DFT results

- monoclinic Sr2Bi2O5 in P2_1/c: DFT-PBEsol calculated largest eigenvalue gap in the neighborhood of the Fermi level 2.059 eV, calculated energy gap between occupied and unoccupied states 2.059 eV
- (010) triclinic ordered In0.5Al0.5Se surface in P-1, 5.0 Å thick film: TM calculated band gap 1.64 eV
- CuAu-ordered CuInS2 in P-4m2, Ir substituting for In, 1 in 8: DFT-PBEsol (remark: doubtful) substitution energy E_sub 2.55 eV
- (10-10) hexagonal Sc6RhAs2 surface in P-62m, 12.7 Å thick film: DFT-r2SCAN DOS within ~0.2 eV of E_F 1.018 states/eV per atom
- monoclinic Y6Si2PTe3 in C2/m, point defect V_Te^{0} (site 2 of 2), 36-atom supercell, elemental reference states: DFT-HSE06 (remark: doubtful: it includes the strain energy of another functional's geometry) E_f 4.14 eV
- Au3Cu in I4/mmm, (100) surface, 4.0 Å film: DFT-r2SCAN surface energy 1.20 J/m^2
- tetragonal Rh2AgSe4 in I4_1/amd, point defect Ag_Rh^{0}, 28-atom supercell, elemental reference states: PET-OMat-S (machine-learned potential) E_f 1.46 eV
- Cu3NiAl6 in Amm2: DFT-r2SCAN (remark: doubtful: the cell and its end members may not have kept one structure) mixing enthalpy with respect to I4/mmm Ni2Al3 and I4/mmm Cu2Al3 16.32 meV per atom
- Hf2Zr2NbS10 in P3m1: r2SCAN+rVV10 DOS within ~0.4 eV of E_F 0.203 states/eV per atom
- GaAl3BAs5 in R3m: DFT-PBEsol lowest ω_opt(Γ) (< 0 if imaginary) 47.50 cm⁻¹
- (101) tetragonal Zr4NiAg surface in P4/mcc, 6.2 Å thick film: BEEF-vdW (remark: doubtful: it includes the strain energy of another functional's geometry) surface energy 1.61 J/m^2
- CoPdSn2 in P-3m1, (10-10) surface, 6.8 Å film: DFT-r2SCAN calculated band gap 0.00 eV
- Ga2Al3BN6 in R3, neutral Al vacancy, 48-atom cell, from the pure elements: r2SCAN+D4 E_f 9.10 eV
- (001) orthorhombic V11Mo surface in Immm, 12.6 Å thick film: vdW-DF3-opt2 vacuum work function 4.94 eV
- monoclinic RbAuBr4 (rubidium tetrabromoaurate) in P2_1/c, (001) slab, 17.5 Å thick film: sX-LDA ionisation energy 7.53 eV
- Sn3Ge8Si in Cm: DFT-HSE06 calculated energy gap between occupied and unoccupied states 0.080 eV